DFT results

At the RPBE level, C substituting for Si at the coincidence interface of tetragonal MoSi₂(110) with Si-terminated 3C-SiC(111) (one solute atom per 0.71 nm², matched at 4:9 surface cells, rotated by 0.1°, SiC strained by -2% and -2.3%) (remark: the same calculation in r2SCAN missed its lab check; an idealized interface, with no sites tried inside the SiC; a lower, rearranged form isn't counted; includes a transfer of charge that parted faces wouldn't have) shows a Rice-Wang change in the work of separation per solute atom (negative if embrittling) (solute on the SiC fracture surface) of -0.80 eV.
At the r2SCAN level, Nb at the Cu(111)/TiN(111) coincidence interface with N-terminated TiN (one solute atom per 0.66 nm², matched at 4:3 surface cells, rotated by 30°, TiN strained by -2.4% and -2.4%) (remark: this method missed its lab check; an idealized interface, with no sites tried inside the TiN; may depend strongly on the coverage; the two sides sheared, so it depends on the coverage) shows a Rice-Wang change in the work of separation per solute atom (negative if embrittling) (solute on the Cu fracture surface) of 2.32 eV and a change in the work of separation per area (solute on the Cu fracture surface) of 0.56 J/m².
At the RPBE level, C-for-Si substitution at the CSL interface of tetragonal MoSi₂(110) and WC-type TaN(0001) (N-terminated) (one solute atom per 0.71 nm², matched at 4:9 surface cells, rotated by 0.1°, TaN strained by 2.8% and 2.5%) (remark: the same calculation in r2SCAN missed its lab check; an idealized interface, with no sites tried inside the TaN; the fracture surfaces are metastable) shows a Rice-Wang change in the work of separation per solute atom (negative if embrittling) (solute on the TaN fracture surface) of 1.32 eV.
At the r2SCAN level, Mo on the Ti site at the (113) twin boundary in C54 TiSi₂ (one solute atom per 0.72 nm², with a the shortest axis and c the longest) (remark: not checked against measurements; the fracture surfaces are metastable) shows a Rice-Wang change in the work of separation per solute atom (negative if embrittling) (solute left where the cleavage finds it) of 0.45 eV, a change in the work of separation per area (solute left where the cleavage finds it) of 0.10 J/m² and a free-surface segregation energy from a substitutional site in bulk TiSi2 (negative if bound) (solute left where the cleavage finds it) of 0.41 eV.
At the PBEsol level, Mg_Co at the Si-terminated CoSi₂(111)/β-Si₃N₄(0001) coincidence interface (one solute atom per 0.49 nm², matched at 4:1 surface cells, rotated by 0°, Si3N4 strained by -1.2% and -1.2%) (remark: the same calculation in r2SCAN missed its lab check; an idealized interface, with no sites tried inside the Si3N4; depends on the coverage, as the cell is narrow; the fracture surfaces are metastable) shows a Rice-Wang change in the work of separation per solute atom (negative if embrittling) (solute on the CoSi2 fracture surface) of -0.41 eV.
At the PBEsol level, silver at the coincidence-lattice interface of molybdenum (110) with the nitrogen-terminated (111) face of TiN (one solute atom per 0.98 nm², matched at 14:13 surface cells, rotated by 0.8°, TiN strained by 0.2% and -2.7%) (remark: the same calculation in r2SCAN missed its lab check; an idealized interface, with no sites tried inside the TiN; the fracture surfaces are metastable) shows a Rice-Wang change in the work of separation per solute atom (negative if embrittling) (solute on the TiN fracture surface) of -1.09 eV.
According to r2SCAN, Hf at the coincidence interface of Mo(110) with Ta-terminated WC-type TaN(0001) (one solute atom per 1.05 nm², matched at 15:14 surface cells, rotated by 0.4°, TaN strained by 1.4% and -0.7%) (remark: this method missed its lab check; an idealized interface, with no sites tried inside the TaN; the host has moments that may be an artifact) has a Rice-Wang change in the work of separation per solute atom (negative if embrittling) (solute on the Mo fracture surface) of -0.80 eV and a change in the work of separation per area (solute on the Mo fracture surface) of -0.12 J/m².
At the PBEsol level, TaN (WC-type), (11-21) twin boundary, Cl on N site (one solute atom per 0.66 nm²) (remark: not checked against measurements) shows a Rice-Wang change in the work of separation per solute atom (negative if embrittling) (solute left where the cleavage finds it) of -3.56 eV.
At the r2SCAN+rVV10 level, H at the coincidence interface of Mo(110) with two sheets of graphene (one solute atom per 1.12 nm², matched at 16:22 surface cells, rotated by 6.2°, graphene strained by -0.1% and -2.6%) (remark: the same calculation in r2SCAN missed its lab check; an idealized interface, with no sites tried inside the graphene) shows a Rice-Wang change in the work of separation per solute atom (negative if embrittling) (solute on the graphene fracture surface) of 1.72 eV and a change in the work of separation per area (solute on the graphene fracture surface) of 0.25 J/m².
At the r2SCAN level, Ni at the Cu/SiO₂ coincidence phase boundary, (111) plane of Cu against the O-terminated (0001) plane of α-quartz SiO₂ (one solute atom per 0.66 nm², matched at 4:1 surface cells, rotated by 0°, SiO2 strained by 2.8% and 2.8%) (remark: this method missed its lab check; an idealized interface, with no sites tried inside the SiO2; the conductor would break within itself first; the bare oxygen-rich face may have a lower form) shows a Rice-Wang change in the work of separation per solute atom (negative if embrittling) (solute on the Cu fracture surface) of -0.08 eV and a change in the work of separation per area (solute on the Cu fracture surface) of -0.02 J/m².
According to RPBE, W at the Σ9 (221)[1-10] symmetric tilt grain boundary in fcc Ir (one solute atom per 0.89 nm²) (remark: only its sign in r2SCAN was checked against measurements) has a Rice-Wang change in the work of separation per solute atom (negative if embrittling) (solute at its most stable site on either fracture surface) of -0.19 eV.
According to RPBE, B substituting for Si at the coincidence interface of tetragonal MoSi₂(110) with N-terminated TiN(111) (one solute atom per 0.71 nm², matched at 4:9 surface cells, rotated by 0.1°, TiN strained by 0.9% and 0.6%) (remark: the same calculation in r2SCAN missed its lab check; an idealized interface, with no sites tried inside the TiN; the fracture surfaces are metastable) has a Rice-Wang change in the work of separation per solute atom (negative if embrittling) (solute on the MoSi2 fracture surface) of 0.08 eV.
At the PBEsol level, N at the bcc W Σ3(110) twist grain boundary (one solute atom per 0.85 nm²) (remark: only its sign in r2SCAN was checked against measurements) shows a Rice-Wang change in the work of separation per solute atom (negative if embrittling) (solute at its most stable site on either fracture surface) of -1.57 eV.
According to PBEsol, boron at the (0001)/(0001) ruthenium–titanium coincidence interface (one solute atom per 1.01 nm², matched at 16:13 surface cells, rotated by 13.9°, Ti strained by 2.2% and 2.2%) (remark: the same calculation in r2SCAN missed its lab check; an idealized interface, with no sites tried inside the Ti; the conductor would break within itself first) has a Rice-Wang change in the work of separation per solute atom (negative if embrittling) (solute on the Ti fracture surface) of 0.33 eV.
According to RPBE, substitutional Ru on Co sites at the CoSi(001)/TiN(111) interface (B20 CoSi, Ti-terminated TiN) (one solute atom per 1.15 nm², matched at 6:15 surface cells, rotated by 0°, TiN strained by 1.5% and -2.4%) (remark: the same calculation in r2SCAN missed its lab check; an idealized interface, with no sites tried inside the TiN; the interface was relaxed in a higher electronic state; the conductor would break within itself first) has a Rice-Wang change in the work of separation per solute atom (negative if embrittling) (solute on the CoSi fracture surface) of 0.29 eV.
According to RPBE, Cl-doped Σ13 (31-40)[0001] symmetric tilt grain boundary in hcp Ru (one solute atom per 0.83 nm²) (remark: only its sign in r2SCAN was checked against measurements; the host has moments that may be an artifact) has a Rice-Wang change in the work of separation per solute atom (negative if embrittling) (solute at its most stable site on either fracture surface) of -4.54 eV.